DFT results

α-Si3N4, point defect Ag_i / hybrid DFT (HSE06) (remark: this charge state isn't settled) / nearest-neighbour Ag–N distance, charge state +1: 2.32 Å / nearest-neighbour Ag–N distance, charge state 0: 2.41 Å / nearest-neighbour Ag–Si distance, charge state -1: 2.51 Å / nearest-neighbour Ag–N distance, charge state -4: 2.46 Å